At the RPA (VASP, free layers: 2, k points: 12, layers: 4) level, chemisorbed oxygen on Pt(111) with -0.5% lattice strain shows an E$_{ads}$(O) from 1/2 to 1 ML of 0.66 eV.
According to HSE06 (VASP, free layers: 2, layers: 4), oxygen chemisorbed on a one-atom-thick aluminum overlayer on the (110) face of molybdenum at -2.8 percent strain has an E$_{ads}$(O) from 1/2 to 1 ML of -4.79 eV.
At the the mean of r2SCAN and BEEF-vdW level, chemisorbed oxygen on Rh/Re(0001) capped with one monolayer of Re (+6% strain) shows an E$_{ads}$(O) from 1/2 to 1 ML of -3.27 eV and an energy of interchanging the first and second layers of the O-covered surface of 0.13 eV per atom.
At the r2SCAN (our DFT code, four layers) level, chemisorbed oxygen on Ni(111) with -2.5% lattice strain shows an E$_{ads}$(O) from 1/2 to 1 ML of 0.39 eV.
According to the mean of r2SCAN and BEEF-vdW, oxygen on Nb_ML/W(110) has an E$_{ads}$(O) from 1/2 to 1 ML of -3.59 eV and an energy of interchanging the first and second layers of the O-covered surface of 0.55 eV per atom.
At the the mean of r2SCAN and BEEF-vdW level, oxygen chemisorbed on a one-atom-thick aluminum overlayer on the (110) face of tungsten at -3.2 percent strain (remark: the structure didn't stay intact) shows an E$_{ads}$(O) from 1/2 to 1 ML of -4.75 eV and an energy of interchanging the first and second layers of the O-covered surface of 1.0 eV per atom.
According to BEEF-vdW (Quantum ESPRESSO, free layers: 2, k points: 12, layers: 4), oxygen on Hf(0001) at +0.7% strain has an E$_{ads}$(O) from 1/2 to 1 ML of -5.15 eV.
At the HSE06 (our DFT code, free layers: 2, k points: 12, layers: 4) level, oxygen on a monolayer of Re on Ru on Re(0001) at +2% strain shows an E$_{ads}$(O) from 1/2 to 1 ML of -3.40 eV.
According to BEEF-vdW (Quantum ESPRESSO, free layers: 2, k points: 12, layers: 4), chemisorbed oxygen on Ru(0001) with +5% lattice strain has an E$_{ads}$(O) from 1/2 to 1 ML of -1.85 eV.